Calculated properties

Compound & System & Method & Remark & TS Cu···O distance (bond cleavage) [Å] & net QTAIM charge on the adsorbate in the transition state [e] & ZPE correction to the forward barrier [eV] \\
\hline
the reaction Cu(CF3C(O)CC(CF3)O)(cod)* → Cu(cod)* + CF3C(O)CC(CF3)O* on Al/Cu-terminated θ-CuAl2(101) & cod: 1,5-cyclooctadiene & rev-vdW-DF2 & the saddle has no imaginary mode on a rigid slab & 2.23 & -1.53 & 0.02 \\